DFT results

At the r²SCAN+rVV10 level, Rb<sub>2</sub>TeSe<sub>4</sub> (space group #63) shows a −ΔE<sub>rxn</sub> for O<sub>2</sub> uptake of 3.27 eV per molecule and a first-step O<sub>2</sub> uptake by mass of 6.5 %.
According to r²SCAN+rVV10, β-KBiSe<sub>2</sub> has a −ΔE<sub>rxn</sub> for O<sub>2</sub> uptake of 3.21 eV per molecule and a first-step O<sub>2</sub> uptake by mass of 9.9 %.
According to r2SCAN, Cs<sub>2</sub>TeSe<sub>4</sub> (space group #63) (species: O2, start: crystal) has a −ΔE<sub>rxn</sub> for O<sub>2</sub> uptake of 3.12 eV per molecule and a first-step O<sub>2</sub> uptake by mass of 5.1 %.
At the r2SCAN level, CuN<sub>2</sub>I (space group #31) (remark: the crystal is unstable) shows a −ΔE<sub>rxn</sub> for O<sub>2</sub> uptake of 3.47 eV per molecule.
At the r2SCAN level, Sm2SnS5 (space group Pbam) shows a −ΔE<sub>rxn</sub> for O<sub>2</sub> uptake of 5.43 eV per molecule and a first-step O<sub>2</sub> uptake by mass of 1.6 %.
At the r2SCAN level, Er<sub>2</sub>AlGe<sub>2</sub> (space group #71) (remark: the crystal is unstable) shows a −ΔE<sub>rxn</sub> for O<sub>2</sub> uptake of 11.09 eV per molecule.
According to r2SCAN, CsCuSe<sub>4</sub> (space group #19) has a −ΔE<sub>rxn</sub> for O<sub>2</sub> uptake of 2.77 eV per molecule and a first-step O<sub>2</sub> uptake by mass of 6.2 %.
At the r²SCAN+rVV10 level, CoPS (space group Pca21) shows a −ΔE<sub>rxn</sub> for O<sub>2</sub> uptake of 5.60 eV per molecule and a first-step O<sub>2</sub> uptake by mass of 39.4 %.
At the r2SCAN level, tetragonal Na<sub>3</sub>PS<sub>4</sub> (space group #114) shows a −ΔE<sub>rxn</sub> for O<sub>2</sub> uptake of 5.61 eV per molecule and a first-step O<sub>2</sub> uptake by mass of 7.0 %.
At the r2SCAN level, BaCuSi<sub>2</sub>P<sub>3</sub> (space group #11) (remark: the crystal is unstable) shows a −ΔE<sub>rxn</sub> for O<sub>2</sub> uptake of 9.44 eV per molecule.
At the r2SCAN level, SrRe<sub>2</sub>N<sub>4</sub> (space group #35) shows a −ΔE<sub>rxn</sub> for O<sub>2</sub> uptake of 4.94 eV per molecule and a first-step O<sub>2</sub> uptake by mass of 6.2 %.
According to r2SCAN, KSn2IrS6 (space group P-31m) has a −ΔE<sub>rxn</sub> for O<sub>2</sub> uptake of 4.01 eV per molecule and a first-step O<sub>2</sub> uptake by mass of 14.5 %.
According to r2SCAN, Ho2NiSn6 (space group Cmmm) has a −ΔE<sub>rxn</sub> for O<sub>2</sub> uptake of 10.54 eV per molecule and a first-step O<sub>2</sub> uptake by mass of 4.4 %.
At the r²SCAN+rVV10 level, orthorhombic GeS (space group Pnma) (remark: the crystal is unstable) shows a −ΔE<sub>rxn</sub> for O<sub>2</sub> uptake of 5.79 eV per molecule.
At the r²SCAN+rVV10 level, CsPt<sub>2</sub>IrSe<sub>6</sub> (space group #162) shows a −ΔE<sub>rxn</sub> for O<sub>2</sub> uptake of 3.43 eV per molecule and a first-step O<sub>2</sub> uptake by mass of 1.0 %.
According to r2SCAN, EuMgPd (space group #62) has a −ΔE<sub>rxn</sub> for O<sub>2</sub> uptake of 11.39 eV per molecule and a first-step O<sub>2</sub> uptake by mass of 5.7 %.